Calculated properties

DFT-r2SCAN gives orthorhombic Ag₂NaF₃ (Pmmn) an energy separation between the two highest valence bands of 0.00 eV. DFT-r2SCAN gives triclinic InSeO₃F (P1̄) an energy separation between the two highest valence bands of 0.48 eV. r²SCAN+rVV10 gives hexagonal LiMnO₄·3H₂O (P6₃mc) an energy separation between the two highest valence bands of 0.00 eV. r²SCAN+rVV10 gives monoclinic MgKSbTe₃ (P2₁/m) an energy separation between the two highest valence bands of 0.21 eV. r²SCAN+rVV10 predicts that monoclinic C₆H₃Li₂N₃O₇ (P2₁) has an energy separation between the two highest valence bands of 0.00 eV. r²SCAN+rVV10 gives trigonal BiPbLiCl₆ (P3̄1c) an energy separation between the two highest valence bands of 0.40 eV. DFT-r2SCAN predicts that brüggenite (Ca(IO₃)₂·H₂O) has an energy separation between the two highest valence bands of 0.00 eV. DFT-r2SCAN gives monoclinic ZnKBP₂O₈ (C2/c) an energy separation between the two highest valence bands of 0.00 eV. DFT-r2SCAN predicts that rhombohedral SnPb₄F₁₀ (R3̄m) has an energy separation between the two highest valence bands of 1.07 eV. r²SCAN+rVV10 predicts that triclinic C₁₈H₁₂ClN₅ (P1̄) has an energy separation between the two highest valence bands of 0.00 eV. r²SCAN+rVV10 predicts that monoclinic CdAgCsCl₄ (P2₁/m) has an energy separation between the two highest valence bands of 0.24 eV. DFT-r2SCAN gives monoclinic AlLaBaO₄ (P2₁/m) an energy separation between the two highest valence bands of 0.22 eV. r²SCAN+rVV10 predicts that LaHBr2 (P63/mmc) has an energy separation between the two highest valence bands of 0.00 eV. r²SCAN+rVV10 predicts that trigonal Sc₂Cs₂TeSe₃ (P3m1) has an energy separation between the two highest valence bands of 0.00 eV. r²SCAN+rVV10 gives triclinic C₂₄H₃₂N₆O₂S₄ (P1̄) an energy separation between the two highest valence bands of 0.17 eV. r²SCAN+rVV10 predicts that C26H18F8N4O8 (P-1) has an energy separation between the two highest valence bands of 0.13 eV. DFT-r2SCAN gives NaAlMo2O8 (C2/c) an energy separation between the two highest valence bands of 0.00 eV. r²SCAN+rVV10 gives monoclinic C₁₄H₁₃N₃O₆ (P2₁) an energy separation between the two highest valence bands of 0.17 eV. DFT-r2SCAN predicts that cubic SnRa₂ (Fm3̄m) has an energy separation between the two highest valence bands of 0.00 eV. DFT-r2SCAN gives rhombohedral Zn₂CaTeO₆ (R3) an energy separation between the two highest valence bands of 0.00 eV. r²SCAN+rVV10 predicts that rhombohedral Bi₂ZnK₂Rb₂ (R3̄m) has an energy separation between the two highest valence bands of 0.00 eV. r²SCAN+rVV10 gives monoclinic AuBi₃S₅ (C2/m) an energy separation between the two highest valence bands of 0.89 eV. r²SCAN+rVV10 predicts that rhombohedral Ca₇SeCl₁₂ (R3̄) has an energy separation between the two highest valence bands of 0.00 eV. r²SCAN+rVV10 gives C18H14N8 (P-1) an energy separation between the two highest valence bands of 0.42 eV.